Formula	Space group	Case	lab value	Functional	Work function [eV]
Ta5GaSn2	I4/mcm, tetragonal	(2 1 0) facet	-	r²SCAN	4.23
Nb4GaC2	P63/mmc, hexagonal	(10-10) facet	-	r²SCAN	4.18
Mn5Fe2	C2/c, monoclinic	(1 0 0) facet	-	r²SCAN	3.50
Li3Pd4Sb	I4/mmm, tetragonal	(1 0 1) facet	-	r²SCAN	3.50
Sr3Zn2As4	C2/m, monoclinic	(2 0 -1) facet	-	r²SCAN	2.26
HfZr2C2	C2/c, monoclinic	(1 0 -1) facet	-	r²SCAN	3.23
Tb6RhCd5	Immm, orthorhombic	(0 0 1) facet	-	r²SCAN	3.68
ScNbP	Pnma	(101) surface	-	r²SCAN	3.52
NaIn2Ga	Pnma	(102) surface	-	r2SCAN+rVV10	3.47
hexagonal close-packed elemental magnesium	-	(10-10) facet	Mg (hcp, P63/mmc): work function = 3.66 eV	r²SCAN	3.68
Ta4BS5	C2/m, monoclinic	(1 0 0) facet	-	r²SCAN	4.36
Pt5InP	P4/mmm, tetragonal	(1 1 3) facet	-	r²SCAN	5.18